[PBE+U] Li3CrF6 (No. 118): atomic volume = 10.4 Å³/atom
[PBEsol] InGa3Al2P2As4 (No. 1), under uniaxial strain of -2% in the [100] direction: hole effective mass (harmonic mean over directions) = 0.182 m₀, energy relative to the unstrained structure = 3.067 meV atom⁻¹, uniaxial tensile stress (negative in compression) = -2.154 GPa
[PBE+SOC] TiMoN2 (No. 164), under 10 GPa pressure: electronic density of states near the Fermi level (within about 0.2 eV) = 0.252 states/eV per atom
[HSE06] PbSrSn2O6 (No. 99): calculated energy band gap = 2.53 eV
[MACE-MPA-0 (machine-learned potential)] TiVO4 (No. 14), +0.5% isotropic strain within the (001) plane: atomic volume = 10.6 Å³/atom
[r2SCAN] Na3V5O14 (No. 157): net spin moment = 0.00 Bohr magnetons per atom
[PBE] ordered Ge0.2Si0.8C (No. 119), cell parameters taken from SnSi4C5: calculated energy band gap = 1.41 eV
[PBE] ordered Ba0.5Sr0.5TiO3 (No. 123): effective mass of electrons = 0.59 m₀